Calculated properties

According to r²SCAN+rVV10, CaBi₂O₄ (calcium bismuth oxide) (#12) has a Ca-projected ⟨ωph⟩ of 228 cm⁻¹, a Bi-projected ⟨ωph⟩ of 105 cm⁻¹ and an O-projected ⟨ωph⟩ of 368 cm⁻¹. According to r2SCAN meta-GGA, SrSi7N10 (Pc) has a Sr-projected ⟨ωph⟩ of 81 cm⁻¹, a Si-projected ⟨ωph⟩ of 543 cm⁻¹ and a N-projected ⟨ωph⟩ of 658 cm⁻¹. At the r2SCAN meta-GGA level, TbIr₂Ge₂ (terbium iridium germanide) (#129) shows a Tb-projected ⟨ωph⟩ of 84 cm⁻¹, an Ir-projected ⟨ωph⟩ of 122 cm⁻¹ and a Ge-projected ⟨ωph⟩ of 202 cm⁻¹. At the r2SCAN meta-GGA level, SrCa₂CuF₈ (strontium calcium copper fluoride) (#2) shows a Sr-projected ⟨ωph⟩ of 156 cm⁻¹, a Ca-projected ⟨ωph⟩ of 220 cm⁻¹, a Cu-projected ⟨ωph⟩ of 202 cm⁻¹ and a F-projected ⟨ωph⟩ of 271 cm⁻¹. According to r2SCAN meta-GGA, Rb₂NaCo(CN)₆ (#14) has a Rb-projected ⟨ωph⟩ of 62 cm⁻¹, a Na-projected ⟨ωph⟩ of 175 cm⁻¹, a Co-projected ⟨ωph⟩ of 340 cm⁻¹, a C-projected ⟨ωph⟩ of 733 cm⁻¹ and a N-projected ⟨ωph⟩ of 507 cm⁻¹. At the r²SCAN+U level, Ni₂PdTiO₆ (nickel palladium titanium oxide) (#146) shows a Ni-projected ⟨ωph⟩ of 225 cm⁻¹, a Pd-projected ⟨ωph⟩ of 263 cm⁻¹, a Ti-projected ⟨ωph⟩ of 284 cm⁻¹ and an O-projected ⟨ωph⟩ of 449 cm⁻¹. At the r²SCAN+U level, FeGaSbO₆ (#15) shows a Fe-projected ⟨ωph⟩ of 211 cm⁻¹, a Ga-projected ⟨ωph⟩ of 224 cm⁻¹, a Sb-projected ⟨ωph⟩ of 224 cm⁻¹ and an O-projected ⟨ωph⟩ of 450 cm⁻¹. At the r2SCAN meta-GGA level, Na2TiSi4O11·2H2O (P4212) shows a Na-projected ⟨ωph⟩ of 189 cm⁻¹, a Ti-projected ⟨ωph⟩ of 365 cm⁻¹, a H-projected ⟨ωph⟩ of 1679 cm⁻¹, a Si-projected ⟨ωph⟩ of 607 cm⁻¹ and an O-projected ⟨ωph⟩ of 478 cm⁻¹. According to r2SCAN meta-GGA, P3-type NaVS₂ has a Na-projected ⟨ωph⟩ of 164 cm⁻¹, a V-projected ⟨ωph⟩ of 190 cm⁻¹ and a S-projected ⟨ωph⟩ of 242 cm⁻¹. At the r²SCAN+rVV10 level, C₁₂H₄F₆ (#15) shows a C-projected ⟨ωph⟩ of 899 cm⁻¹, a H-projected ⟨ωph⟩ of 1624 cm⁻¹ and a F-projected ⟨ωph⟩ of 365 cm⁻¹. At the r²SCAN+rVV10 level, Mo2TeSe3 (P-6m2) shows a Mo-projected ⟨ωph⟩ of 223 cm⁻¹, a Te-projected ⟨ωph⟩ of 145 cm⁻¹ and a Se-projected ⟨ωph⟩ of 186 cm⁻¹. According to r2SCAN meta-GGA, MnCoIrSi (F-43m) has a Mn-projected ⟨ωph⟩ of 260 cm⁻¹, a Co-projected ⟨ωph⟩ of 202 cm⁻¹, an Ir-projected ⟨ωph⟩ of 132 cm⁻¹ and a Si-projected ⟨ωph⟩ of 290 cm⁻¹.